DFT results

the reaction SiF2I2* → SiF2I* + I* on Si-terminated C49-TiSi2(021) (axes a < c < b) by rev-vdW-DF2 -> Si-I bond length in the transition state (breaking bond) 2.70 angstrom, TS imaginary mode frequency with a frozen slab (absolute value) 60 1/cm, q_ads(TS), net Bader charge -0.28 e, E_ZPE(TS) − E_ZPE(IS) -0.03 eV